First-principles data

* Fr2HgF6 (space group Fm-3m), neutral vacancy on the francium sublattice (VFr), 36-atom supercell: HSE06 (remark: doubtful: the average over energy may be far from the value at the Fermi level itself, and can even change the other way) density of states N(E) averaged over approximately E_F ± 0.4 eV 0.625 states/eV per atom
* Ca2HfPt7P3 (space group I-4m2), neutral calcium self-interstitial (Ca_i), 26-atom supercell: v2-sregTM density of states N(E) averaged over approximately E_F ± 0.4 eV 0.348 states/eV per atom
* MgZnGa (space group P-6m2), substitutional silver on the zinc site (AgZn), sublattice concentration 1/12: r²SCAN density of states N(E) averaged over approximately E_F ± 0.4 eV 0.267 states/eV per atom
* Ta2MoAlN2 (space group P4/nmm), substitutional gallium on the aluminum site (GaAl), sublattice concentration 1/8: r2SCAN+rVV10 density of states N(E) averaged over approximately E_F ± 0.4 eV 0.290 states/eV per atom